With LDA (VWN), we obtain for ordered PbS0.5Se0.5 (space group R-3m, #166) (remark: doubtful: it includes the strain energy of another functional's geometry) a total energy with respect to the Amm2 structure of -45.70 meV/atom.